Calculated properties

| compound | system | method | remark | result |
|---|---|---|---|---|
| amorphous 4:1:1 indium-gallium-zinc oxide | O atom (bonded to 1 In, 1 Ga and 2 Zn; 3.65 Å from the defect) at an O vacancy (charge +2; the missing O was bonded to 3 In and 1 Zn; nearest metals In at 2.3 Å, In at 2.4 Å, In at 2.4 Å, Zn at 2.7 Å and Ga at 3.6 Å) | HSE06 on r2SCAN geometries | such values missed their lab check; a learned potential made the glass; includes a lasting rearrangement of the glass | ¹⁷O quadrupolar coupling constant C_Q -2.79 MHz |
| reaction AlH(N(CH3)2)2* → AlH(N(CH3)2)* + N(CH3)2* on Al-terminated Al3Ti(110) | - | rev-vdW-DF2 | this method missed its lab check | activation barrier relative to the adsorbed reactant 1.01 eV; E_TS relative to the gas-phase reactant -1.80 eV |